{"compound": "Pd2AlGa", "space_group": "P4/mmm", "method": "PBEsol", "density of states N(E) averaged over approximately E_F ± 0.4 eV [states/eV per atom]": 0.332, "maximum phonon frequency at Γ (simulation cell) [cm⁻¹]": 271.9}
{"compound": "RuC2", "space_group": "Immm", "method": "PBEsol", "density of states N(E) averaged over approximately E_F ± 0.4 eV [states/eV per atom]": 0.311, "G_Hill [GPa]": 173.3, "aggregate Young's modulus Y (VRH) [GPa]": 435.3, "maximum phonon frequency at Γ (simulation cell) [cm⁻¹]": 1347, "ν_VRH": 0.256, "longitudinal acoustic velocity (polycrystalline average) [km/s]": 8.252}